Cd2As3I in C2/c | a calculation of effective masses (r2SCAN on HSE06's structure, without spin-orbit coupling) | average hole effective mass 0.71 m_0 | electron DOS mass 0.51 m_0 | effective electron mass m$_n$* in the direction of lowest mass 0.21 m_0 | effective electron mass m$_n$* in the direction of largest mass 0.68 m_0 | vertical energy gap from the conduction band edge to the next band up 1.03 eV | hole DOS mass 1.09 m_0
Li7F in R-3m | r2SCAN+rVV10 | frequency of the lowest Γ-point optical mode 18 cm-1 | frequency of the highest optical mode at q = 0 neglecting LO–TO splitting 527 cm-1